According to r2SCAN+rVV10, HfCp(NMe2)3 adsorbed on fluorinated monoclinic ZrO2(-111), with 18.0 F per nm² (0.75 intact molecules per nm²) (remark: not checked against measurements; the surface is metastable, as it has a lower form; a bond of the surface opens) has an adsorbate binding energy Eb (more negative = stronger binding) of -1.75 eV. At the HSE06-D3//r2SCAN+rVV10 level, C₂H₄ on fluorinated wurtzite ZnO(101̄0) with 11.9 F/nm² (0.75 intact molecules per nm²) (remark: not checked against measurements; the surface is metastable, as it has a lower form; a bond of the surface opens) shows an adsorbate binding energy Eb (more negative = stronger binding) of -0.63 eV. According to HSE06-D3//r2SCAN+rVV10, HfCl₄ on a clean silicon (100) surface, p(2×2) reconstruction with asymmetric (buckled) dimers (0.85 intact molecules per nm²) (remark: the same calculation in r2SCAN+rVV10 missed its lab check; at best metastable, as a reacted form is lower in r2SCAN+rVV10) has an adsorbate binding energy Eb (more negative = stronger binding) of -1.78 eV. At the HSE06-D3//r2SCAN+rVV10 level, aniline adsorbed on bare monoclinic HfO2(-111) (0.76 intact molecules per nm²) shows an adsorbate binding energy Eb (more negative = stronger binding) of -1.90 eV. At the rev-vdW-DF2//r2SCAN+rVV10 level, N₂H₄/rutile SnO₂(110), hydroxylated (terminal OH: 4.7 nm⁻², bridging OH: 4.7 nm⁻²) (0.78 intact molecules per nm²) (remark: not checked against measurements; depends on the slab's thickness) shows an adsorbate binding energy Eb (more negative = stronger binding) of -0.68 eV. At the ωB97M-V//r2SCAN+rVV10 level, ZnEt2 adsorbed on Si0.5Ge0.5(100)-(2×1), with one H on each dimer atom (coverage 0.82 per nm², intact) (remark: not checked against measurements; one random arrangement of the alloy; at best metastable, as a reacted form is lower in r2SCAN+rVV10) shows an adsorbate binding energy Eb (more negative = stronger binding) of -0.59 eV. According to r2SCAN+rVV10, CoCp(CO)2 adsorbed on bare C54-TiSi2(001) (0.64 intact molecules per nm²) (remark: not checked against measurements; the thin slab distorts; the surface is metastable, as it has a lower form; at best metastable, as a reacted form is lower in r2SCAN+rVV10; a bond of the surface opens) has an adsorbate binding energy Eb (more negative = stronger binding) of -3.29 eV. According to RPBE//rev-vdW-DF2, Rh(CH₂CHCH₂)₃ on Al/Rh-terminated RhAl(110) (remark: the same calculation in rev-vdW-DF2 missed its lab check) has an adsorption energy ΔE_ads (exothermic negative) of 0.41 eV and a formation energy E_f with respect to solid rhodium and gaseous CH₄ and H₂ of 11.90 eV. According to HSE06-D3//r2SCAN+rVV10, Si(nPr)Cl3 adsorbed on amorphous SiO2 with 4.1 F per nm² (0.69 intact molecules per nm²) (remark: not checked against measurements; one small patch, and a learned potential made the glass; the surface is metastable, as it has a lower form) has an adsorbate binding energy Eb (more negative = stronger binding) of -0.73 eV. At the vdW-DF2 level, (2,4-dimethylpentadienyl)(ethylcyclopentadienyl)ruthenium adsorbed on TiN(111), with a full layer of NH in the places of the next N (1.08 intact molecules per nm²) (remark: not checked against measurements; an idealized termination) shows an adsorbate binding energy Eb (more negative = stronger binding) of -0.83 eV. According to HSE06-D3//r2SCAN+rVV10, NH₂ adsorbed on the β-Si₃N₄(0001) surface bearing 6.0 F and 6.0 NH groups per nm² (0.67 intact molecules per nm²) (remark: not checked against measurements) has an adsorbate binding energy Eb (more negative = stronger binding) of -0.34 eV. At the vdW-DF2 level, hexafluoroacetylacetone (enol) adsorbed on bare Ru(0001) (0.99 intact molecules per nm²) (remark: the same calculation in r2SCAN+rVV10 missed its lab check) shows an adsorbate binding energy Eb (more negative = stronger binding) of -1.12 eV. At the optB88-vdW//rev-vdW-DF2 level, SiI3N(CH3)2 adsorbed on Si-terminated tetragonal WSi2(112) (remark: the same calculation in rev-vdW-DF2 missed its lab check) shows an adsorption energy ΔE_ads (exothermic negative) of -1.30 eV and a ΔEf (references: CH₄(g), NH₃(g), SiH₄(g), HI(g), H₂(g)) of -2.06 eV. At the ωB97M-V//r2SCAN+rVV10 level, H₂O on an initially clean (110) surface of GaP (0.80 intact molecules per nm²) (remark: the same calculation in r2SCAN+rVV10 missed its lab check) shows an adsorbate binding energy Eb (more negative = stronger binding) of -1.04 eV. At the HSE06-D3//r2SCAN+rVV10 level, acetylacetone (enol) adsorbed on hydroxylated β-Ga2O3(010), with 5.8 terminal OH and 5.8 bridging OH per nm² (coverage 0.73 per nm², intact) (remark: not checked against measurements; at best metastable, as a reacted form is lower in r2SCAN+rVV10) shows an adsorbate binding energy Eb (more negative = stronger binding) of -1.02 eV. According to r2SCAN+rVV10//rev-vdW-DF2, SiFI₃ on Si-terminated RhSi(011) in the MnP structure, indexed with b < a < c (remark: the same calculation in rev-vdW-DF2 missed its lab check; some starts fell apart, so it may be short-lived) has an adsorption energy ΔE_ads (exothermic negative) of -0.92 eV and a formation energy relative to HF(g), SiH₄(g), HI(g) and H₂(g) of -4.24 eV.